DFT results

With DFT (r2SCAN), we obtain for the Te_As defect in tetragonal CsMg4P2As [P4/mmm] (1 in 4) a substitution energy of 1.3 eV.

With DFT (PBEsol), we obtain for the (010) surface of monoclinic MnRh3Pt [P21/m] (3.8 Å film) (remark: not the ground state) a mean distance to the nearest neighbour of 2.567 Å, a distance between the film's outermost nuclei of 2.010 Å and a shortest distance between two atoms of 2.536 Å.

With r²SCAN+rVV10, we obtain for AlHfNbO6 [P42nm] a mean electron mass of 1.26 electron masses.

With DFT (PBEsol), we obtain for GaAl7Sb8 [Pmm2] a mean electron mass of 0.11 electron masses.

With HLE17, we obtain for Gd substituting for Ba (site 1 of 3) in Ba5Ta4O15 [P-3m1] (1 in 5) a net spin moment of the cell of 6 μB and a largest spin moment on one atom of 6.239 μB.

With DFT (LDA), we obtain for monoclinic Ni2Cu3Al4In [Cm] (remark: doubtful: it includes the strain energy of another functional's geometry) an energy of formation of -0.3 eV per atom.

Calculations on RbGaBiH [P3m1] with SG4 yield an energy of formation of -0.2 eV per atom.

With hybrid DFT (HSE06), we obtain for a 2D sheet of ruthenium(III) iodide a theoretical gap between filled and empty levels of 1.046 eV and a largest spin moment on one atom of 0.847 μB.